First-principles data

Task: estimate the BEEF-vdW, on RPBE's structures result for the (001) surface of Ti3Mn2Rh (space group P4/mmm).
Answer: ΔE_ads of O* (DFT, BEEF-vdW) -2.96 eV

Task: estimate the r²SCAN result for ilmenite CdO3Sn.
Answer: calculated direct gap E_g^dir 1.88 eV
Experiment gives it a band gap of 3.07 eV (ilmenite).

Q: What does r²SCAN give for the (02-21) surface of Ti7Sn4 (space group R-3m) (remark: on (02−21), next to Ti)?
A: The ΔE‡_diss(H2O*, r²SCAN) is 0.47 eV.

Task: estimate the r²SCAN+U result for Ca2Ni3O8 (space group C2/m) (face: (1 0 0)).
Answer: relative area of the {100} form in the equilibrium morphology 14 %